{"formula": "IGZO", "sg": "R3m", "case": "manganese atom occupying a zinc lattice site (Mn_{Zn}), ordered configuration, +1 charge state, 4 unpaired spins", "xc": "r2SCAN + T-matrix", "remark": "not checked against measurements; the defect's scattering is probably a little low; a charged defect's resonance can depend on the cell's size; leaves out scattering by the defect's spin or reorientation; the real, disordered material conducts heat much less well", "lowest frequency of resonant phonon scattering, identified from phase shifts, sharp or broad [THz]": 3.0}
{"formula": "monoclinic hafnium dioxide", "sg": "P21/c", "case": "molybdenum atom occupying a hafnium lattice site (Mo_{Hf}), defect charge of +2", "xc": "HSE06 (partly with r2SCAN force constants) + T-matrix", "remark": "not checked against measurements; the defect's scattering is probably a little low; a charged defect's resonance can depend on the cell's size; the host's anharmonic force constants fit less well than usual", "lowest frequency of resonant phonon scattering, identified from phase shifts, sharp or broad [THz]": 6.2}
{"formula": "carbon", "sg": "Fd-3m", "case": "iron at a substitutional site (Fe_{C}), charge state q = 0", "xc": "HSE06 (partly with r2SCAN force constants) + T-matrix", "remark": "not checked against measurements; from a small supercell, whose images affect the defect strongly", "lowest frequency of resonant phonon scattering, identified from phase shifts, sharp or broad [THz]": 8.8}
{"formula": "cubic BAs", "sg": "F-43m", "case": "interstitial Cr, neutral", "xc": "HSE06 (partly with r2SCAN force constants) + T-matrix", "remark": "not checked against measurements; from a small supercell, whose images affect the defect strongly", "lowest frequency of resonant phonon scattering, identified from phase shifts, sharp or broad [THz]": 8.0}